Zr3PdS (space group Cmcm) by r2SCAN => bare Drude plasma energy 3.08 eV, lowest principal unscreened plasma frequency 2.45 eV, localized surface plasmon resonance quality factor −ε_1/ε_2 at 633 nm 0.23, solar absorptance of an opaque sample 43 %, visible light transmittance of a 10 nm film 26 %, mean interband ε″ (800–2500 nm) 37